Simulation summary

At the r2SCAN+rVV10 level, CdSn2As2 (space group R3m) shows a magnetic moment per atom of 0.0 μB per atom. At the HSE level, forsterite (Mg2SiO4) (space group #62) shows a magnetic moment per atom of 0.0 μB per atom. According to r2SCAN+U, monoclinic KNiO2 (space group #12) (remark: the magnetic order is undecided) has a magnetic moment per atom of 0.2 μB per atom. According to HSE, NaCaOsSiO6 (space group P21) has a magnetic moment per atom of 0.0 μB per atom. According to HSE, trigonal Zn3CoO4 (space group #156) has a magnetic moment per atom of 0.0 μB per atom. At the r2SCAN+rVV10 level, Mo2SiO7 (space group P2) (remark: the magnetic order is undecided) shows a magnetic moment per atom of 0.0 μB per atom. At the r²SCAN level, BiGaO3 (space group R-3) shows a magnetic moment per atom of 0.0 μB per atom. According to r²SCAN, orthorhombic SrSc2SiO6 (space group #62) has a magnetic moment per atom of 0.0 μB per atom. At the r²SCAN level, Cu3Al20Sb21 (space group P1) shows a magnetic moment per atom of 0.0 μB per atom. According to r2SCAN+U, monoclinic Li9Al13Cr6O30 (space group #10) has a magnetic moment per atom of 0.0 μB per atom. According to r2SCAN+rVV10, VBS3 (space group R-3) (remark: the magnetic order is undecided) has a magnetic moment per atom of 0.0 μB per atom. According to r2SCAN+rVV10, tetragonal LaAl3Te6 (space group #130) has a magnetic moment per atom of 0.0 μB per atom.